Computed values

1. monoclinic Sr$_2$Au$_2$In$_3$ (space group No. 12): r²SCAN plasma frequency 4.33 eV, rms Fermi velocity 5.99 ×10⁵ m/s, resistivity times mean free path 18.0 ×10⁻¹⁶ Ω m², lowest plasma frequency 3.27 eV, highest plasma frequency 5.02 eV, resistivity times mean free path along best axis 14.7 ×10⁻¹⁶ Ω m²
2. KLuFeO3 (space group Cmcm): r²SCAN+U shifted to the HSE06 gap refractive index at long wavelengths 1.85, electronic permittivity 3.44, refractive index at 589 nm 1.91, birefringence at long wavelengths 0.089, birefringence at 589 nm 0.087, onset of direct absorption at 1 per μm 3.21 eV